First-principles data

We ran PBEsol ΔSCF on r2SCAN+rVV10 geometries on a Hf atom (bonded to 3 N and 5 C, and to O and F of the surface) of intact adsorbed HfCp(NMe2)3 on monoclinic HfO₂(001) after fluorination, with 7.6 F atoms/nm² in bridge sites (coverage 0.95 per nm²) (remark: its lab check passed, but had no case like this; one of several forms of this termination; the surface is metastable, as it has a lower form; less sure for a transition metal in a compound) and found that its core-level Hf 4f7/2 binding-energy shift (relative to the substrate's own line) is -0.43 eV.